| formula | case | functional | remark | initial-state average ICOHP of the back bonds to Al left unbroken, for surface Al that gains 1 added F neighbors [eV] | mean ICOHP per intact Al–Al back bond in the modified surface, surface Al carrying 1 added F [eV] |
|---|---|---|---|---|---|
| initially bare Al(110), after adsorbing 6.7 F per nm² | 0.90 nm² cell | r2SCAN+rVV10 | a rebuilt layer, which a real surface needn't reach; from a provisional projection | -2.07 | -2.00 |